DFT-HSE06 run on CsRbBr2F2 (I4mm, No. 107), (100) face, 8.3 Å slab finished: surface energy σ = 0.21 J m⁻²
PET-OMAD-S (machine-learned potential) run on CaSb (R3m, No. 160), (11-20) face, 4.8 Å slab finished: surface energy σ = 0.62 J m⁻²
DFT-r2SCAN run on NbPt8 (I4/mmm), (001) surface, 3.9 Å film finished: surface energy σ = 2.23 J m⁻²
DFT-HSE06 run on Ca4Ag2InGa (R-3m, No. 166), (11-20) face, 10.4 Å slab (remark: doubtful: it includes the strain energy of another functional's geometry) finished: surface energy σ = 0.63 J m⁻²
PET-OMat-S (machine-learned potential) run on MgCuAs (P6_3mc, No. 186), (10-10) face, 10.6 Å slab finished: surface energy σ = 0.96 J m⁻²
DFT-HSE06 run on Sc6Ru5Co (Immm, No. 71), (001) face, 20.0 Å slab (remark: doubtful: it includes the strain energy of another functional's geometry) finished: surface energy σ = 2.11 J m⁻²
EAM (force field) run on PtAgCu5Al (R3m, No. 160), (11-20) face, 8.3 Å slab finished: surface energy σ = 1.47 J m⁻²
r²SCAN+SOC run on SrMg2Rh (Cmcm, No. 63), (001) face, 16.0 Å slab finished: surface energy σ = 0.77 J m⁻²
MACE-MPA-0 (machine-learned potential) run on Ta5Pt (C2/m, No. 12), (100) face, 4.8 Å slab finished: surface energy σ = 2.94 J m⁻²
SevenNet-0+D3(BJ) (machine-learned potential) run on lithium sulfide (Pnma, No. 62), (010) face, 5.6 Å slab finished: surface energy σ = 0.86 J m⁻²
DFT-r2SCAN run on BaAg2SiS2Te2 (C2, No. 5), (100) face, 7.1 Å slab finished: surface energy σ = 0.24 J m⁻²
vdW-DF run on Au3In4Sn2 (I-4m2, No. 119), (100) face, 9.3 Å slab (remark: doubtful: it includes the strain energy of another functional's geometry) finished: surface energy σ = 0.40 J m⁻²